First-principles data

compound	space group	functional	formation energy from the elements [eV atom⁻¹]
LiCu2NbS4	I-4	DFT-r2SCAN	-0.88